With r2SCAN molecular dynamics, we obtain for one impact of a neutral 35 eV Ar atom on bare MgO(100) (incident along the normal, aimed at a point 0.1 Å from the highest atom, which is O, on a line that passes 0.09 Å from O at the top and 0.10 Å from Mg 2.1 Å below the top, slab at 0 K, at the moment of the greatest force on the projectile) (remark: one trajectory, not a mean) a force F exerted on the projectile of 27.9 eV/Å, a distance from the impinging particle to its closest oxygen neighbor of 1.51 Å and a projectile depth below the topmost host atom (negative if above) of -1.20 Å.
Calculations on one impact of a neutral 25 eV Ar atom on aminated monoclinic HfO2(001), with 3.8 bridging NH2 and 3.8 bridging OH per nm², after adding 3.8 HF per nm² (normal incidence, impact parameter 0.12 Å to F (0.3 Å above the top) and 1.94 Å to Hf (0.8 Å below the top), slab at 0 K) with r2SCAN molecular dynamics (remark: not checked against measurements; one trajectory, not a mean) yield a final count N_broken of broken slab bonds of 0.00.
Calculations on the surface reaction AlH(CH3)Cl* → AlH(CH3)* + Cl* over θ-CuAl2(101) (Al/Cu termination) with harmonic transition-state theory on r2SCAN+rVV10//rev-vdW-DF2 (remark: the same calculation in rev-vdW-DF2 missed its lab check on barriers) yield a log10 of the forward rate coefficient in s⁻¹ at 200 °C of 12.6, a log10 of the forward rate coefficient in s⁻¹ at 300 °C of 12.7, a log10 of the forward rate coefficient in s⁻¹ at 400 °C of 12.7, a log₁₀(k_−1/s⁻¹), reverse step, per site with θ = 1 for each reacting adsorbate, T = 300 °C of 11.3 and a reactive sticking coefficient at 300 °C (log10) of 0.0.
Calculations on nitrogen vacancy near the Al2O3/Al0.25Ga0.75N(0001) interface (0.9 Å deep in Al0.25Ga0.75N from interface 2, the N-polar (000-1) face of Al0.25Ga0.75N in contact with Al2O3, coordinated by 1 Al and 3 Ga) with TASK (remark: one site in one model; one charge is only metastable; the same calculation in HSE06 missed its lab check) yield an ε(0/-1) − E_VBM, Al0.25Ga0.75N of 3.73 eV.